compound, space group, case, measured, theory, remark, result
tetragonal CuMnAs, -, "neutral missing manganese atom (VMn), supercell size: 24 atoms", -, DFT (PBE), -, density of states N(E) averaged over approximately EF ± 0.4 eV 0.357 states/eV per atom; spin polarization near EF -6.82 %; total spin moment per cell 4.545 μB; maximum atom-resolved spin moment 3.523 μB
Li4GeS3O, Cmc21, -, -, DFT (PBE), -, highest Γ-point phonon frequency of the simulation cell 599.9 1/cm; reciprocal of the direction-averaged inverse hole effective mass 0.858 m_0
barium orthotitanate, I4/mmm, -, Ba2TiO4 (P21/c): density = 5.3 g/cm³ (pycnometric), DFT (PBE), -, a-axis length 4.041 angstrom; unit-cell edge length c 13.46 angstrom; volumetric mass density 5.842 g/cc; average nearest-neighbour interatomic distance 2.230 angstrom; shortest interatomic contact 1.990 angstrom
GeSi2O6, C2, -, -, HSE06@PBE, -, calculated width of the largest electronic gap close to EF 6.477 eV; calculated gap between the highest occupied and lowest unoccupied levels 6.477 eV
CaCu2Si2, I4/mmm, "(100) surface, 4.1 Å film", -, r2SCAN meta-GGA, doubtful: it includes the strain energy of another functional's geometry, surface energy 1.27 J/m2
MgCdS2(11-20) surface, R-3m, 15.2 Å thin film, -, revPBE, doubtful: it includes the strain energy of another functional's geometry, surface energy 0.58 J/m2
GaAlAs2(010) surface, Cm, 8.0 Å thin film, -, HSE06@PBE, -, VBM depth below vacuum 5.73 eV
Y2Sc2AlN5, R3m, "sulfur substitutional on nitrogen (SN) (next to 6 Y), substitution level 1/15", -, DFT (PBEsol), doubtful, substitution energy E_sub 1.03 eV
Mg2CdZnS3O, Pm, -, -, DFT (PBEsol), -, heat of formation -1.26 eV per atom
RuNiAl2(110) surface, P4/mmm, 12.6 Å thin film, -, DFT (PBE), -, WF 4.80 eV
Y2GaAlO6, R3, "In substituting for Y (site 1 of 2), 1 in 8", -, HSE06@PBE, -, calculated width of the largest electronic gap close to EF 5.406 eV; calculated gap between the highest occupied and lowest unoccupied levels 5.406 eV
Mg2Pb2SSe3, P1, "neutral missing sulfur atom (VS) (next to 3 Mg and 3 Pb), pure-element reservoirs, 32-atom supercell", -, DFT (PBEsol), -, energy of formation 2.62 eV